Calculated properties

Task: estimate the LDA result for a Zr atom occupying an In lattice site (site 1 of 2) in orthorhombic In2N7Sc3Y2 (space group Imm2) (1 of 4 replaced).
Answer: theoretical widest gap near the Fermi level 0.649 eV and theoretical gap between filled and empty levels 0.000 eV